1. Ag₂PdSc₃ (P4/mmm): r2SCAN meta-GGA real permittivity ε′ at 633 nm -3.4, imaginary permittivity ε″ at 633 nm 6.1
2. In₆AgSr₂ (P3̄m1): r2SCAN meta-GGA real permittivity ε′ at 633 nm -12, imaginary permittivity ε″ at 633 nm 14
3. NiSnGe (F-43m): r2SCAN meta-GGA real permittivity ε′ at 633 nm -3.1, imaginary permittivity ε″ at 633 nm 42
4. MgHfAu6 (C2/m): r2SCAN meta-GGA real permittivity ε′ at 633 nm -7.4, imaginary permittivity ε″ at 633 nm 21
5. Ga₄Zn₃NiSr₂ (P4̄m2): r2SCAN meta-GGA real permittivity ε′ at 633 nm -10, imaginary permittivity ε″ at 633 nm 13
6. Cu₂ScLa₂ (P4/mbm): r2SCAN meta-GGA real permittivity ε′ at 633 nm -7.0, imaginary permittivity ε″ at 633 nm 10
7. Zn₂Pd₂La (C2/m): r2SCAN meta-GGA real permittivity ε′ at 633 nm -7.3, imaginary permittivity ε″ at 633 nm 13
8. AuPd₂RhSc₄ (R3̄m): r2SCAN meta-GGA real permittivity ε′ at 633 nm -4.2, imaginary permittivity ε″ at 633 nm 7.8